Q: What does B3LYP-D4/C-PCM with 12 explicit outer waters give for [CrO2(C4H5O6)(OH)] in aqueous solution (tetrahedral, singlet, ligand bound by 1 alcohol O, protonated at alcohol O and carboxyl O ×2; ligand, in any protonation state: L-tartrate)?
A: The mean bond length from Cr to the ligand's alcohol O is 1.754 Å, the mean bond length from Cr to oxo is 1.572 Å, the mean bond length from Cr to hydroxide is 1.725 Å, the number of hydrogen bonds donated to the outer waters is 4 and the number of hydrogen bonds accepted from the outer waters is 3.